First-principles data

Compound, Symmetry, Method, Result
PdPtS2, "Pmmm, No. 47", r2SCAN meta-GGA, volumetric mass density 8.08 g/cm^3; E_compound − E_competing phases 3 meV/atom; crystal binding energy relative to isolated atoms 4.43 eV/atom
Li9Mg7N8, F-43m, DFT (PBEsol), volumetric mass density 2.35 g/cm^3; electronic density of states at the Fermi level N(EF) 0.38 per eV per atom
AgCu2PS4, "Pmn21, No. 31", r2SCAN meta-GGA, volumetric mass density 4.43 g/cm^3; E_compound − E_competing phases -2 meV/atom; crystal binding energy relative to isolated atoms 3.57 eV/atom
KIr2P2, "I4/mmm, No. 139", r2SCAN meta-GGA, volumetric mass density 7.96 g/cm^3; E_compound − E_competing phases -86 meV/atom; crystal binding energy relative to isolated atoms 5.12 eV/atom; electronic density of states at the Fermi level N(EF) 0.22 per eV per atom
ScMn6Ge6, Immm, r2SCAN meta-GGA, volumetric mass density 7.32 g/cm^3; E_compound − E_competing phases 17 meV/atom; crystal binding energy relative to isolated atoms 3.86 eV/atom; electronic density of states at the Fermi level N(EF) 0.40 per eV per atom
K2CoO3, "Cmcm, No. 63", r2SCAN+rVV10, volumetric mass density 2.92 g/cm^3; crystal binding energy relative to isolated atoms 4.06 eV/atom
Cs4MnSeCl4, "P-4m2, No. 115", r2SCAN+rVV10, volumetric mass density 4.13 g/cm^3; E_compound − E_competing phases 80 meV/atom; crystal binding energy relative to isolated atoms 3.43 eV/atom
Ni2CuAl5, R3m, r2SCAN meta-GGA, volumetric mass density 4.55 g/cm^3; crystal binding energy relative to isolated atoms 4.35 eV/atom; electronic density of states at the Fermi level N(EF) 0.29 per eV per atom
Sb(ClO2)Cl2, "C2/c, No. 15", r2SCAN+D4, volumetric mass density 2.83 g/cm^3; E_compound − E_competing phases 346 meV/atom
La4Fe3O12, "R-3, No. 148", r2SCAN+U, volumetric mass density 6.72 g/cm^3; E_compound − E_competing phases 60 meV/atom; electronic density of states at the Fermi level N(EF) 0.18 per eV per atom
Th3O5F2, "R-3m, No. 166", r2SCAN meta-GGA, volumetric mass density 9.64 g/cm^3; E_compound − E_competing phases 23 meV/atom; crystal binding energy relative to isolated atoms 7.61 eV/atom
CsU2Se6, "Immm, No. 71", r2SCAN+rVV10, volumetric mass density 6.76 g/cm^3; E_compound − E_competing phases -3 meV/atom; crystal binding energy relative to isolated atoms 4.58 eV/atom; electronic density of states at the Fermi level N(EF) 0.15 per eV per atom